First-principles data

Compound  Space group  Theory  Remark  Result
NbRuPtIr  P4mm  PBEsol  -  C13 199.6 GPa; C33 453.7 GPa; C44 103.7 GPa; direction-averaged ωp 5.406 eV; ωp (basal plane) 6.168 eV; Drude plasma frequency for light polarized along c 3.403 eV
HfZrSiN3  I4mm  PBE  doubtful: it includes the strain energy of another functional's geometry  E_f -1.18 eV per atom